Σ5 (310)[001] symmetric tilt coincidence-site-lattice boundary in CsCl-type IrAl with Cu occupying the Al site, on the most open Al site of the GB, 1 solute/0.85 nm² / r2SCAN (remark: not checked against measurements) / bulk-to-segregation-site energy difference for the solute, substitutional in bulk IrAl as reference (negative = exothermic segregation): 0.44 eV